DFT results

r²SCAN+rVV10 gives stannite Cu2HgSnSe4 in I-42m a K_0 of 63 GPa.

r²SCAN+U gives NaTlFe2O6 in Pmn21 a maximum local moment m_max of 3.72 μB, a saturation magnetisation μ_0M_s of 0.88 T, an abs((N_↑ − N_↓)/(N_↑ + N_↓)) at E_F of 100 % and a ferromagnetic stabilization energy relative to the lowest competing magnetic order of 9 meV per magnetic atom.